When the reaction Si2H6(g) + H* → Si2H5* + H2(g) (exchange with a surface group; the molecule's Si atom gives one of its own H atoms to the leaving group, and takes the surface's) at a surface Si atom on H-passivated Si(110) (surface supercell of 1.25 nm²) is calculated with r²SCAN+rVV10, the zero-point correction to the activation barrier (from the adsorbed state) is -0.10 eV, the zero-point correction to the transition-state energy (relative to the separated reactants) is -0.08 eV, the zero-point correction to the adsorption energy before reaction is 0.02 eV and the zero-point correction to the reaction energy (from the separated reactants to the separated products) is -0.10 eV.
We ran r²SCAN+rVV10 on the etch step (*O)Si(CH3)3 + HF(g) → (*O)SiF(CH3)2 + CH4(g) (HF replacing CH3) on trimethylsilylated α-cristobalite SiO2(101) with 2.4 OSiMe3 and 2.4 OH per nm² (cell area 1.63 nm²) and found that its zero-point correction to the activation barrier (from the adsorbed state) is -0.07 eV, its zero-point correction to the transition-state energy (relative to the separated reactants) is 0.01 eV, its zero-point correction to the adsorption energy before reaction is 0.08 eV and its zero-point correction to the reaction energy (from the separated reactants to the separated products) is 0.03 eV.
When the reaction H* + H* → H2(g) (recombinative desorption) at the two atoms of one dimer (Ge-H and Si-H) on Ge(001) surface with a 2×1 surface unit cell and H termination (surface supercell of 2.56 nm²) is calculated with r²SCAN+rVV10 (remark: other bonds change too; the surface rearranged as it relaxed), the zero-point correction to the activation barrier is -0.10 eV and the zero-point correction to the reaction energy (to the separated products) is -0.15 eV.